According to AK13, In2S2Se (space group I41md) (remark: doubtful) has a hole mass (harmonic mean over directions) of 2.166 m_e.